DFT results

YTiF6 in Fm-3m was studied in r2SCAN+rVV10, where its near-EF spin polarization equals 100 % and its highest spin magnetic moment among all atomic sites equals 0.778 μB.

Al6GaP3As4 in R3m was studied in PET-OMat-S (machine-learned potential), where its C44 equals 37.23 GPa, its Poisson's ratio (Voigt–Reuss–Hill average) equals 0.254, its theoretical Vickers hardness (Hv, empirical model) equals 6.400 GPa, its longitudinal wave velocity of the polycrystalline aggregate equals 6.229 km s⁻¹, its polycrystalline transverse sound velocity equals 3.578 km s⁻¹ and its Debye temperature ΘD from the average sound velocity equals 419.9 K.

In3Ga2Sb5 in Cm was studied in r2SCAN (remark: doubtful: the gap is so narrow that the bands may be crossed or inverted), where its calculated VBM–CBM gap equals 0.1 eV.

Cd3Al3Bi3SeS2 in Cm was studied in PBEsol, where its calculated VBM–CBM gap equals 0.0 eV.

Within PBEsol, ZnIn4As4S in R3m (remark: without LO-TO splitting) is found to have a highest-frequency Γ mode without LO–TO splitting of 297 cm⁻¹.

Within r2SCAN, ZrRu2Si in Fm-3m is found to have a calculated smallest direct gap of 0.498 eV.

Within HSE06, Ba2SrIn in P4mm is found to have a mean atomic volume of 50 Å³/atom.

CuAu-ordered GaAlN2 was studied in PET-OMAD-S (machine-learned potential), where its mean atomic volume equals 11 Å³/atom.

Within HSE06, MgRh6Si4 in P-6m2 is found to have a calculated VBM–CBM gap of 0.0 eV.

MoPt4 in I4/m (-0.5% biaxial strain in the (001) plane) was studied in BLYP, where its DOS near EF (about ±0.2 eV) equals 0.906 states/eV per atom.

Mg2HgZnS4 in P3m1 was studied in HISS, where its calculated smallest direct gap equals 2.612 eV and its harmonic mean of the directional hole effective masses equals 0.508 m₀.

ZnAlAsS in R3m (+1% biaxial strain in the (10-10) plane) was studied in HSEsol, where its calculated smallest direct gap equals 2.001 eV.

Fe2AuC in C2/m was studied in rev-vdW-DF2, where its DOS near EF (about ±0.4 eV) equals 0.754 states/eV per atom, its near-EF spin polarization equals -59.81 % and its highest spin magnetic moment among all atomic sites equals 1.690 μB.

TaB2 in Pmmn was studied in TM, where its DOS near EF (about ±0.2 eV) equals 0.478 states/eV per atom.

Within r2SCAN, InScCu2O2Te2 in P4mm (at 10 GPa) is found to have a DOS near EF (about ±0.2 eV) of 0.204 states/eV per atom.

In2Al2P3As in R3m (-1% uniaxial strain along [0001]) was studied in mBEEF, where its mean atomic volume equals 23 Å³/atom.

Within r2SCAN, Nb2AlC in R3m is found to have a wavenumber of the lowest-lying optical phonon at the Brillouin zone centre (negative if imaginary) of 177.8 cm⁻¹.

Within WC, Lu2SbTe in P4/mmm is found to have a wavenumber of the lowest-lying optical phonon at the Brillouin zone centre (negative if imaginary) of 35.53 cm⁻¹.

AgAuS2 in C2/m was studied in PBEsol, where its enthalpy of formation equals -0.1 eV per atom.

MgCd2BeS4 in Pm was studied in SevenNet-0 (machine-learned potential), where its bulk modulus B0 equals 57 GPa.

BaPt2B2C in I4/mmm was studied in MS-PBEl, where its mean atomic volume equals 14 Å³/atom.

Within HSE06, CaAu2AgZn2 in P-3m1 (-3% biaxial strain in the (0001) plane) (remark: without LO-TO splitting) is found to have a highest-frequency Γ mode without LO–TO splitting of 195 cm⁻¹.

Measurements on Ni2B (tetragonal, I4/mcm) find a formation enthalpy of -63.8 kJ/mol (298 K). Ni2B in C2/m was studied in r2SCAN+rVV10, where its enthalpy of formation equals -0.3 eV per atom.

BaSr2Ca3Si2Cl4 in C2 was studied in PBEsol (remark: doubtful: it relaxed to a cell whose proportions differ from the given one's by over 8%), where its polycrystalline transverse sound velocity equals 2.278 km s⁻¹ and its Debye temperature ΘD from the average sound velocity equals 246.3 K.

YRuIr in Imma (+3% biaxial strain in the (001) plane) was studied in PBEsol, where its mean atomic volume equals 18 Å³/atom.

Within vdW-DF3-opt2, LiCuC2 in P4/mmm (remark: without LO-TO splitting) is found to have a highest-frequency Γ mode without LO–TO splitting of 1992 cm⁻¹.

Within OFR2, Ti5Mo3 in Pmm2 is found to have a DOS near EF (about ±0.2 eV) of 1.464 states/eV per atom.

Within Stillinger-Weber (force field), CdHg2ZnS4 in Cm is found to have a wavenumber of the lowest-lying optical phonon at the Brillouin zone centre (negative if imaginary) of 62.28 cm⁻¹.

Within MACE-MPA-0 (machine-learned potential), ZrNb2C2 in R-3m (remark: without LO-TO splitting) is found to have a highest-frequency Γ mode without LO–TO splitting of 564 cm⁻¹.

AlInGa2As3Sb in Amm2 (+1.5% biaxial strain in the (001) plane) was studied in r2SCAN, where its wavenumber of the lowest-lying optical phonon at the Brillouin zone centre (negative if imaginary) equals 36.41 cm⁻¹.

HfZr3C2As2 in P3m1 was studied in LDA (VWN), where its DOS near EF (about ±0.2 eV) equals 0.563 states/eV per atom.

Zr2TiAu in P4/mmm (-1.6% biaxial strain in the (100) plane) was studied in r2SCAN-L, where its DOS near EF (about ±0.2 eV) equals 0.903 states/eV per atom, its ⟨vF⟩ equals 2.602 10⁵ m/s, its strain energy Es equals 6.193 meV per atom and its average in-plane normal stress (+ tensile, − compressive) equals -3.015 GPa.